DFT results

* monoclinic HfO2, Ca-W pair (CaHf–WHf), charge -2, spin 1, about C1 symmetry, nucleus: Hf with 7 O at 2.06 to 2.25 Å, 3.41 Å from the atom with the most spin: HSE06 (remark: hardly checked against measurements for such a metal; the isotropic part lacks core polarization) principal ¹⁷⁷Hf hyperfine value (smallest in size) 6.65 MHz, principal ¹⁷⁷Hf hyperfine value (middle in size) 7.12 MHz, principal ¹⁷⁷Hf hyperfine value (largest in size) 7.50 MHz
* ordered Hf0.5Zr0.5O2 (Pc, monoclinic), F-W pair (FO–WHf), polar orthorhombic phase, Hf and Zr in alternate (001) planes, charge +1, spin 1, on the O site with 2 Hf and 1 Zr at a mean 2.11 Å, about C1 symmetry, nucleus: Hf with 7 O at 2.03 to 2.24 Å, 3.42 Å from the atom with the most spin: HSE06 (remark: hardly checked against measurements for such a metal; the isotropic part lacks core polarization) principal ¹⁷⁷Hf hyperfine value (smallest in size) 8.58 MHz, principal ¹⁷⁷Hf hyperfine value (middle in size) 9.05 MHz, principal ¹⁷⁷Hf hyperfine value (largest in size) 10.1 MHz